We ran HSE06 hybrid DFT on interstitial Ta in Bi4Ta2O11 (P-1) and found that its charge-state transition level (+5/+3) referenced to the VBM is 2.55 eV, its charge-state transition level (+5/+3) under the CBM is 1.51 eV, its charge-state transition level (+3/+1) referenced to the VBM is 3.18 eV and its charge-state transition level (+3/+1) under the CBM is 0.87 eV.

When interstitial Y in YF3 (P-3c1) is calculated with r2SCAN with HSE06 band edges, the charge-state transition level (+3/+2) referenced to the VBM is 6.94 eV, the charge-state transition level (+3/+2) under the CBM is 3.08 eV, the charge-state transition level (+2/+1) referenced to the VBM is 7.29 eV, the charge-state transition level (+2/+1) under the CBM is 2.73 eV, the charge-state transition level (+1/0) referenced to the VBM is 8.25 eV and the charge-state transition level (+1/0) under the CBM is 1.77 eV.

When lithium in an interstitial position (Li(i)) in silver metaphosphate (AgPO3) (P21/c) is calculated with r2SCAN with HSE06 band edges (remark: further charges may be stable), the charge-state transition level (+1/0) referenced to the VBM is 3.14 eV and the charge-state transition level (+1/0) under the CBM is 0.68 eV.

We ran r2SCAN+rVV10 with HSE06 band edges on a substitutional lithium impurity at the cadmium site (LiCd) in CsErCdTe3 (Cmcm) (remark: 4f levels left out) and found that its charge-state transition level (0/−1) referenced to the VBM is 0.05 eV and its charge-state transition level (0/−1) under the CBM is 2.15 eV.

We ran r2SCAN with HSE06 band edges on a substitutional aluminum impurity at the tin site (Al(Sn)) in SrSnV2O8 (C2/c) and found that its charge-state transition level (0/−1) referenced to the VBM is 1.30 eV and its charge-state transition level (0/−1) under the CBM is 3.56 eV.

When copper in an interstitial position (Cu(i)) in tin(IV) sulfite (Sn(SO3)2) (P21/c) is calculated with r2SCAN with HSE06 band edges, the charge-state transition level (+2/+1) referenced to the VBM is 1.06 eV and the charge-state transition level (+2/+1) under the CBM is 3.32 eV.

We ran r2SCAN+rVV10 with HSE06 band edges on interstitial sulfur (S(i)) in stibnite antimony trisulfide (remark: further charges may be stable) and found that its charge-state transition level (+4/+2) referenced to the VBM is 0.52 eV, its charge-state transition level (+4/+2) under the CBM is 1.31 eV, its charge-state transition level (+2/0) referenced to the VBM is 0.57 eV, its charge-state transition level (+2/0) under the CBM is 1.26 eV, its charge-state transition level (0/−2) referenced to the VBM is 1.19 eV and its charge-state transition level (0/−2) under the CBM is 0.63 eV.

We ran HSE06 hybrid DFT on a tellurium antisite on the zinc site (TeZn) in wurtzite zinc telluride (P63mc) and found that its charge-state transition level (−1/−2) referenced to the VBM is 1.54 eV and its charge-state transition level (−1/−2) under the CBM is 0.80 eV.

We ran HSE06 hybrid DFT on interstitial cobalt (Co(i)) in CoSbS3 (Pnma) and found that its charge-state transition level (+2/+1) referenced to the VBM is 0.36 eV and its charge-state transition level (+2/+1) under the CBM is 0.69 eV.

We ran HSE06 hybrid DFT on a substitutional chlorine impurity at the oxygen site (ClO) in Bi6TeO12 (R-3) (Wyckoff site 18f, x = 0.04, y = 0.2, z = 0.39) and found that its charge-state transition level (+1/−1) referenced to the VBM is 2.09 eV and its charge-state transition level (+1/−1) under the CBM is 1.43 eV.

We ran r2SCAN with HSE06 band edges on interstitial gallium (Ga(i)) in Lu3Ga5O12 garnet and found that its charge-state transition level (+1/0) referenced to the VBM is 5.18 eV and its charge-state transition level (+1/0) under the CBM is 0.02 eV.

When a substitutional chromium impurity at the arsenic site (CrAs) in SrAgAsO4 (Cmcm) is calculated with DD-RSH-CAM, the charge-state transition level (+1/0) referenced to the VBM is 1.66 eV, the charge-state transition level (+1/0) under the CBM is 3.41 eV, the charge-state transition level (0/−1) referenced to the VBM is 2.75 eV and the charge-state transition level (0/−1) under the CBM is 2.32 eV.

When a silver antisite on the zinc site (AgZn) in silver zinc phosphate (AgZnPO4) (P21/c) is calculated with DD-RSH-CAM (remark: further charges may be stable), the charge-state transition level (0/−1) referenced to the VBM is 2.60 eV and the charge-state transition level (0/−1) under the CBM is 3.41 eV.

We ran r2SCAN with HSE06 band edges on a missing oxygen atom (VO) in RTP (rubidium titanyl phosphate) (Wyckoff site 4a, x = 0.22, y = 0.55, z = 0.68) (remark: further charges may be stable) and found that its charge-state transition level (+2/+1) referenced to the VBM is 3.61 eV and its charge-state transition level (+2/+1) under the CBM is 1.18 eV.

We ran HSE06 hybrid DFT on Al on Be's site in Hg4BeSe5 (I-4) and found that its charge-state transition level (+1/0) referenced to the VBM is 0.62 eV and its charge-state transition level (+1/0) under the CBM is 0.00 eV.

When Eu on Y's site in YAB (YAl3(BO3)4) (R32) is calculated with HSE06 hybrid DFT, the charge-state transition level (0/−1) referenced to the VBM is 4.03 eV and the charge-state transition level (0/−1) under the CBM is 3.33 eV.

When Cl on O's site in InGaO3 (R-3) is calculated with r2SCAN with HSE06 band edges, the charge-state transition level (+1/0) referenced to the VBM is 3.40 eV and the charge-state transition level (+1/0) under the CBM is 0.02 eV.

When a substitutional zinc impurity at the copper site (ZnCu) in MgCuAs (P4/nmm) is calculated with r2SCAN with HSE06 band edges (remark: further charges may be stable), the charge-state transition level (+1/0) referenced to the VBM is 0.22 eV and the charge-state transition level (+1/0) under the CBM is 0.01 eV.

When a substitutional manganese impurity at the gallium site (MnGa) in wurtzite gallium nitride (P63mc) is calculated with r2SCAN with HSE06 band edges, the charge-state transition level (+1/0) referenced to the VBM is 1.35 eV, the charge-state transition level (+1/0) under the CBM is 1.84 eV, the charge-state transition level (0/−1) referenced to the VBM is 1.95 eV and the charge-state transition level (0/−1) under the CBM is 1.24 eV. Measurements on GaN (P63mc) find a defect level above the valence band of 1.8 eV (for Mn, acceptor ionization energy) and a defect level below the conduction band of 1.9 eV (film, for Mn, acceptor, optical threshold, approximate, optical absorption).

When a substitutional aluminum impurity at the magnesium site (AlMg) in Mg4CdS5 (I-4m2) (on the 4e position, fractional coordinates 0, 0, 0.4) is calculated with DD-RSH-CAM, the charge-state transition level (+1/0) referenced to the VBM is 4.64 eV, the charge-state transition level (+1/0) under the CBM is 0.09 eV, the charge-state transition level (0/−1) referenced to the VBM is 4.65 eV and the charge-state transition level (0/−1) under the CBM is 0.07 eV.

We ran HSE06 hybrid DFT on a missing scandium atom (VSc) in scandium(III) sulfide (Sc2S3) (Fddd) (16g (0.12, 0.12, 0.38)) and found that its charge-state transition level (+1/−1) referenced to the VBM is 0.88 eV, its charge-state transition level (+1/−1) under the CBM is 1.11 eV, its charge-state transition level (−1/−3) referenced to the VBM is 1.12 eV and its charge-state transition level (−1/−3) under the CBM is 0.88 eV.

When a missing germanium atom (VGe) in strontium orthogermanate (Sr2GeO4) (Fddd) is calculated with HSE06 hybrid DFT, the charge-state transition level (0/−2) referenced to the VBM is 3.34 eV, the charge-state transition level (0/−2) under the CBM is 1.89 eV, the charge-state transition level (−2/−3) referenced to the VBM is 4.11 eV, the charge-state transition level (−2/−3) under the CBM is 1.12 eV, the charge-state transition level (−3/−4) referenced to the VBM is 4.15 eV and the charge-state transition level (−3/−4) under the CBM is 1.08 eV.

When a substitutional carbon impurity at the antimony site (CSb) in RbSb2 (C2/m) (Wyckoff site 4i, x = 0.1, y = 0, z = 0.61) is calculated with r2SCAN+rVV10 with HSE06 band edges, the charge-state transition level (+1/0) referenced to the VBM is 0.09 eV, the charge-state transition level (+1/0) under the CBM is 0.80 eV, the charge-state transition level (0/−1) referenced to the VBM is 0.54 eV and the charge-state transition level (0/−1) under the CBM is 0.34 eV.

We ran DD-RSH-CAM on a substitutional molybdenum impurity at the vanadium site (Mo(V)) in Zn4V2O9 (P21) (Wyckoff site 2a, x = 0.04, y = 0.7, z = 0.56) (remark: further charges may be stable) and found that its charge-state transition level (+1/0) referenced to the VBM is 4.05 eV and its charge-state transition level (+1/0) under the CBM is 1.60 eV.

We ran HSE06 hybrid DFT on Al on Zn's site in SrZn2O3 (Immm) and found that its charge-state transition level (+1/0) referenced to the VBM is 2.97 eV and its charge-state transition level (+1/0) under the CBM is 0.01 eV.

We ran r2SCAN with HSE06 band edges on a missing calcium atom (VCa) in pseudowollastonite (calcium metasilicate) (C2/c) (Wyckoff site 4a, x = 0, y = 0, z = 0) (remark: further charges may be stable) and found that its charge-state transition level (−1/−2) referenced to the VBM is 2.24 eV and its charge-state transition level (−1/−2) under the CBM is 4.30 eV.

When a substitutional indium impurity at the mercury site (InHg) in cinnabar (mercury sulfide) is calculated with HSE06 hybrid DFT, the charge-state transition level (+1/−1) referenced to the VBM is 2.10 eV and the charge-state transition level (+1/−1) under the CBM is 0.20 eV.

When a substitutional vanadium impurity at the tantalum site in wolframite-type gallium tantalate (P2/c) is calculated with r2SCAN with HSE06 band edges (remark: further charges may be stable), the charge-state transition level (0/−1) referenced to the VBM is 3.16 eV, the charge-state transition level (0/−1) under the CBM is 1.98 eV, the charge-state transition level (−1/−2) referenced to the VBM is 3.85 eV, the charge-state transition level (−1/−2) under the CBM is 1.29 eV, the charge-state transition level (−2/−3) referenced to the VBM is 5.08 eV and the charge-state transition level (−2/−3) under the CBM is 0.07 eV.

We ran r2SCAN+rVV10 with HSE06 band edges on Fe on Mg's site in Mg2HgZnSe4 (I-42m) and found that its charge-state transition level (+1/0) referenced to the VBM is 1.06 eV and its charge-state transition level (+1/0) under the CBM is 1.07 eV.

We ran r2SCAN+rVV10 with HSE06 band edges on N on Se's site in Sb4(P2Se6)3 (P21/c) (site 4e at 0.13 0.15 0.06) (remark: further charges may be stable) and found that its charge-state transition level (0/−1) referenced to the VBM is 0.24 eV and its charge-state transition level (0/−1) under the CBM is 1.83 eV.

When Mg on Si's site next to Ti on Si's site in β-Si3N4 (P63/m) is calculated with r2SCAN meta-GGA (remark: the host may rearrange around Mg_Si–Ti_Si(+1)), the charge-state transition level (+1/0) referenced to the VBM is -0.17 eV.

We ran HSE06 hybrid DFT on a missing barium atom (VBa) in Ba3SrZn2W2O12 (R3m) (Wyckoff site 3a, x = 0, y = 0, z = 0.25) and found that its charge-state transition level (+2/−2) referenced to the VBM is 1.14 eV and its charge-state transition level (+2/−2) under the CBM is 3.35 eV.